Task: estimate the derived from HSE06, and from the study of doping limits (r²SCAN, against HSE06's band edges) result for trigonal KSr₂NF₂ (P3̄m1).
Answer: width of the Fermi-level window between the doping limits 0.78 eV

Q: What does derived from HSE06, and from the study of doping limits (r²SCAN+rVV10, against HSE06's band edges) give for Cu4Al4Si7Se18 (C2)?
A: The width of the Fermi-level window between the doping limits is 0.76 eV.

Q: What does derived from HSE06, and from the study of doping limits (r²SCAN+rVV10, against HSE06's band edges) give for triclinic Al₇Sb₂Te₈ (P1)?
A: The width of the Fermi-level window between the doping limits is 0.83 eV.

Q: What does derived from HSE06, and from the study of doping limits (r²SCAN+rVV10, against HSE06's band edges) give for Cd2Al6Te11 (P1)?
A: The width of the Fermi-level window between the doping limits is 0.93 eV.

Task: estimate the derived from HSE06, and from the study of doping limits (r²SCAN, against HSE06's band edges) result for monoclinic Mg₃Ga₂Se₆ (C2).
Answer: width of the Fermi-level window between the doping limits 1.03 eV

Q: What does derived from HSE06, and from the study of doping limits (r²SCAN+rVV10, against HSE06's band edges) give for tetragonal CsGaSb₄Si₂Se₁₂ (P4̄2c)?
A: The width of the Fermi-level window between the doping limits is 0.67 eV.

Q: What does derived from HSE06, and from the study of doping limits (r²SCAN, against HSE06's band edges) give for Zn2PBr (I-42d)?
A: The width of the Fermi-level window between the doping limits is 1.12 eV.

Task: estimate the derived from HSE06, and from the study of doping limits (r²SCAN, against HSE06's band edges) result for chalcopyrite zinc germanium phosphide (I4̄2d).
Answer: width of the Fermi-level window between the doping limits 1.81 eV

Q: What does derived from HSE06, and from the study of doping limits (r²SCAN, against HSE06's band edges) give for monoclinic Mg₂AlGe₂P₅ (P2₁)?
A: The width of the Fermi-level window between the doping limits is 0.63 eV.

Q: What does derived from HSE06, and from the study of doping limits (r²SCAN, against HSE06's band edges) give for NaSbS2 (R-3)?
A: The width of the Fermi-level window between the doping limits is 0.62 eV.

Task: estimate the derived from HSE06, and from the study of doping limits (r²SCAN+rVV10, against HSE06's band edges) result for monoclinic Li₄CdSi₂Te₃Se₄ (C2).
Answer: width of the Fermi-level window between the doping limits 0.73 eV

Task: estimate the derived from HSE06, and from the study of doping limits (r²SCAN+rVV10, against HSE06's band edges) result for orthorhombic InAsSe₃ (Cmc2₁).
Answer: width of the Fermi-level window between the doping limits 0.94 eV

Task: estimate the derived from HSE06, and from the study of doping limits (r²SCAN+rVV10, against HSE06's band edges) result for tetragonal Li₂MgSnSe₄ (I4̄).
Answer: width of the Fermi-level window between the doping limits 1.15 eV

Q: What does derived from HSE06, and from the study of doping limits (r²SCAN+rVV10, against HSE06's band edges) give for CaY3ZnGaSe8 (Pmn21)?
A: The width of the Fermi-level window between the doping limits is 0.70 eV.

Q: What does derived from HSE06, and from the study of doping limits (r²SCAN, against HSE06's band edges) give for tetragonal Cu₂ZnAl₃PS₅ (P4̄)?
A: The width of the Fermi-level window between the doping limits is 0.64 eV.

Q: What does derived from HSE06, and from the study of doping limits (r²SCAN+rVV10, against HSE06's band edges) give for monoclinic MgGa₂Te₂Se₂ (C2)?
A: The width of the Fermi-level window between the doping limits is 0.74 eV.

Task: estimate the derived from HSE06, and from the study of doping limits (r²SCAN, against HSE06's band edges) result for chalcopyrite MgSnP₂.
Answer: width of the Fermi-level window between the doping limits 1.30 eV

Task: estimate the derived from HSE06, and from the study of doping limits (r²SCAN, against HSE06's band edges) result for monoclinic Li₂Mg₅Ga₄Te₁₂ (Pc).
Answer: width of the Fermi-level window between the doping limits 0.69 eV

Task: estimate the derived from HSE06+D3, and from the study of doping limits (r²SCAN, against HSE06's band edges) result for Li2CdSiTe4 (I-4).
Answer: width of the Fermi-level window between the doping limits 0.68 eV

Task: estimate the derived from HSE06, and from the study of doping limits (r²SCAN, against HSE06's band edges) result for triclinic LiGaSiTeS₃ (P1).
Answer: width of the Fermi-level window between the doping limits 0.77 eV

Q: What does derived from HSE06, and from the study of doping limits (r²SCAN+rVV10, against HSE06's band edges) give for hexagonal Rb₃Ta₃W₁₃S₃₂ (P6̄m2)?
A: The width of the Fermi-level window between the doping limits is 0.47 eV.

Task: estimate the derived from HSE06, and from the study of doping limits (r²SCAN+rVV10, against HSE06's band edges) result for Mg10Sb2Te7 (C2).
Answer: width of the Fermi-level window between the doping limits 0.57 eV

Task: estimate the derived from HSE06, and from the study of doping limits (r²SCAN, against HSE06's band edges) result for Sc2CO (R-3m).
Answer: width of the Fermi-level window between the doping limits 0.83 eV

Q: What does derived from HSE06, and from the study of doping limits (r²SCAN, against HSE06's band edges) give for tetragonal YAgSe₂ (P4̄2₁m)?
A: The width of the Fermi-level window between the doping limits is 1.13 eV.